Calculated properties

Calculations on the (100) surface of chalcopyrite NaPN2 in I-42d with r2SCAN yield a surface formation energy of 1.76 J/m^2.